Simulation summary

AgInSe2 (R-3m) (+2.4% shear strain between [0001] and [11-20]) was studied in r2SCAN meta-GGA, where its near-Fermi-level density of states (DOS, window half-width ≈ 0.2 eV) equals 0.146 states/eV per atom, its strain energy equals -0.459 meV/atom and its shear stress equals -0.009 GPa.
Ta2Co6B (tantalum cobalt boride) (Fm-3m) (spin polarization neglected) was studied in DFT (PBEsol), where its near-Fermi-level density of states (DOS, window half-width ≈ 0.2 eV) equals 0.772 states/eV per atom and its ΔE vs. the FM-initialized calculation equals 1.41 meV per Co atom.
Within optB88-vdW, B2 PdAl (Pm-3m) (+0.8% biaxial strain in the (001) plane) is found to have a near-Fermi-level density of states (DOS, window half-width ≈ 0.2 eV) of 0.322 states/eV per atom and a ⟨v_F⟩ of 10.46 10⁵ m/s.
ordered Sr0.5Ca0.5RuO3 (P4/mmm) (using the SrCaSn2O6 cell parameters) was studied in DFT (PBEsol), where its near-Fermi-level density of states (DOS, window half-width ≈ 0.2 eV) equals 0.466 states/eV per atom, its DOS spin polarization near E_F equals 0.30 % and its largest local magnetic moment (spin contribution) equals 1.426 μB.